Simulation summary

When a Br(Te) center (site 2 of 3) in HfPd2Te6 [P-3m1, No. 164] (sublattice concentration 1/24) is calculated with DFT (r2SCAN), the density of states within about 0.4 eV of the Fermi level is 0.435 states/eV per atom.
When a neutral N-on-C antisite (next to 2 Hf and 4 Ta) in Hf2Ta2C3N [Pmmm] (32-atom cell) is calculated with MS1, the density of states within about 0.4 eV of the Fermi level is 0.244 states/eV per atom.